DFT results

compound, space group, system, method, computed band gap [eV]
Ta3NbS10, "P1, #1", -, GW (G0W0@PBE), 0.96
WInO4, "Cmmm, #65", "(010) surface plane, 7.0 Å thin film", HSEsol, 0.00
RbLiSnCl6, "P312, #149", -, r2SCAN meta-GGA, 3.59
LaO2, "P-1, #2", "(010) surface plane, 12.7 Å thin film", HSE06 hybrid DFT, 0.00
SrCaSe3S, "Aem2, #39", -, WC, 0.52
Cs2KRbSe6, "Cm, #8", -, HSE06 hybrid DFT, 1.79
CrN, I4/m, "(100) surface, 11.2 Å film", SOGGA, 0.00
TiV2, "P6_3/mmc, #194", -, HSE06 hybrid DFT, 0.00
BaSr2V2O8, "R3m, #160", -, HSE06 hybrid DFT, 5.41
Sn2TeS6, "P-31m, #162", -, rVV10, 0.60
Pb3SnS3Se, "R3m, #160", "(11-20) surface plane, 8.4 Å thin film", DFT (PBEsol), 0.96
Pd2Au6Al, C2/m, "(110) surface, 11.6 Å film", HSE06 hybrid DFT, 0.00